Within rev-vdW-DF2, SiH2Cl2(ads) on (Co,Si)-terminated CoSi(100) with Cl preadsorbed at 8.5 nm⁻² (1.17 nm² cell) (remark: a rough estimate, and no saddle) is found to have an energy to press the molecule through the layer, relative to the gas of 0.75 eV. Within optB88-vdW//rev-vdW-DF2, Al(CH3)3 on CH3-precovered Mo(110) (7.1 CH3/nm²) (1.12 nm² cell) (remark: a rough estimate, and no saddle; the path's top lies elsewhere) is found to have an energy to press the molecule through the layer, relative to the gas of 0.50 eV. Within rev-vdW-DF2, Si2H6 coadsorbed with a pre-existing CH3CH(CH3)O adlayer (4.4 per nm²) on Si-terminated C54-TiSi2(111) (1.36 nm² cell) (remark: the search may have missed a lower arrangement of the layer; a rough estimate, and no saddle) is found to have an energy to press the molecule through the layer, relative to the gas of 0.30 eV. Within rev-vdW-DF2, Al(CH3CH(CH2)CH3)3 adsorbed on Al/Ni-terminated NiAl(110) precovered with 7.3 CO per nm² (1.64 nm² cell) (remark: a rough estimate, and no saddle) is found to have an energy to press the molecule through the layer, relative to the gas of 0.27 eV.